Simulation summary

Mg5Au4Ge (space group P4/mmm), V_{Mg}^× (site 3 of 3), periodic cell with 40 atoms
functional: r²SCAN
remark: doubtful: the result may have an error that comes from the set-up or the analysis
mean outward shift of the defect site's first shell of neighbours: -0.103 Å

Mg2ZnV2O8 (space group C2/m)
functional: PET-OMAD-S+D3(BJ) (machine-learned potential)
bulk modulus: 129 GPa

MgAg2GeS4 (space group I-4), Se_{S}, 1 out of 16
functional: HSE
calculated widest gap near the Fermi level: 2.384 eV
calculated gap between filled and empty levels: 2.384 eV

Cs4RhO4 (space group C2/m), N_{O}, 1 out of 16
functional: HSE
lattice constant a: 10.70 Å
lattice constant b: 6.740 Å
lattice constant c: 7.081 Å
mean distance from the doped site to its nearest neighbour: 1.669 Å
change in volume per atom: 3.853 %

Ta3Si2 (space group P4/mbm)
functional: MS-B86bl
density of states within about 0.4 eV of the Fermi level: 0.519 states/eV per atom

scheelite-type lutetium orthovanadate, C_{O}, 1 out of 16
functional: WC
net spin moment of the cell: 2 μB

Zr3Mn8Al (space group P3m1), Mo_{Zr} (next to 12 Mn and 4 Zr), 1 out of 9
functional: GGA-PBEsol
density of states within about 0.4 eV of the Fermi level: 1.230 states/eV per atom
spin polarisation near the Fermi level: 3.21 %
net spin moment of the cell: 2.905 μB
largest spin moment on one atom: 0.748 μB

WFeIr6 (space group P4/mmm), V_{Ir}^× (site 1 of 2), periodic cell with 32 atoms
functional: GGA-PBEsol
density of states within about 0.4 eV of the Fermi level: 0.770 states/eV per atom
net spin moment of the cell: 0.000 μB
largest spin moment on one atom: 2.961 μB